r²SCAN gives WSi2 (C11b), (112)[1-10] symmetric tilt GB, Ti on Si site (substitutional at the most compressed Si site, one solute per 0.82 nm²) (remark: not checked against measurements) a segregation energy from a substitutional site in bulk WSi2 (negative if bound) of -0.18 eV.